Simulation summary

Compound, Space group, Case, Method, Remark, Result
tetragonal Sr4Cd5La, P4/mmm, -, PBEsol, -, volume 31 Å³/atom
monoclinic Ge4H8N2S2, C2/c, -, optB88-vdW, -, mean electron effective mass 0.62 m_e
orthorhombic Yb2AgAuIn4, Amm2, -, rMS-RPBEl, doubtful, density of states within about 0.2 eV of the Fermi level 0.321 states/eV per atom
trigonal In2Al4As5Bi, P3m1, -1.5% equibiaxial strain in (0001), PBEsol, -, "energy relative to the unstrained cell 4.870 meV/atom; mean in-plane stress, positive in tension -2.035 GPa"